HSE06@PBE run on baddeleyite-type TaNO finished: calculated widest gap in the density of states around EF = 3.259 eV, calculated gap between the highest occupied and lowest unoccupied levels = 3.259 eV [lab value: band gap = 2.5 eV (approximate value)]
GGA-PBEsol run on face-centered cubic lithium, neutral carbon interstitial defect, 36-atom cell, from the pure elements finished: ΔEf = 1.86 eV
PBE+D3(BJ) run on CuBiSCl2 [Cmcm], tin-on-bismuth substitution, 25% Sn finished: lattice constant a = 3.991 angstrom, b lattice parameter = 12.38 angstrom, c = 8.560 angstrom, average nearest-neighbor distance at the 8-coordinate dopant site = 2.986 angstrom, volumetric strain based on volume per atom = -0.503 %
SevenNet-l3i5+D3(BJ) (machine-learned potential) run on AgBiTeCl2 [Cmcm] finished: volume per atom = 27.8 Å³/atom
RPBE run on LuYIr6BC3 [P-6m2] (remark: doubtful: the cell and its end members may not have kept one structure) finished: mixing energy relative to LuYIr6B4 and LuYIr6C4 in the P6/mmm structure = -4.416 meV atom⁻¹
GGA-PBE run on cesium aluminate [Fd-3m], neutral native aluminum interstitial, 32-atom cell finished: maximum displacement of a host atom from its unrelaxed position = 1.011 angstrom
GGA-PBE run on GaAlWO6 [P-42_1m], (100) surface plane, 6.9 Å film finished: electron affinity = 5.72 eV
GGA-PBE run on Y2Sc3Al2InN8 [Pmm2] finished: volume per atom = 11.9 Å³/atom